First-principles data

formula, system, functional, remark, depth of the Fermi level below the VBM [eV], EC − EF [eV]
magnesium-doped GaAlAs2 (P-4m2) containing 6.8×10²⁰ cm⁻³ of substitutional Mg_Ga (6.25% of that sublattice), "atomically ordered alloy, neutral dopants on a regular lattice, r2SCAN cell of the dopant-free crystal, SOC off", HSE06 on r2SCAN geometries, not checked against measurements, 0.190, 2.010
2H-MoS2 (space group P63/mmc) with Sb replacing 1% of the S atoms (3.7×10²⁰ cm⁻³), "bulk layered material, ordered neutral dopants, lattice constants fixed at pristine r2SCAN+rVV10 values, SOC neglected", LAK on r2SCAN+rVV10 geometries, not checked against measurements, 0.221, 1.259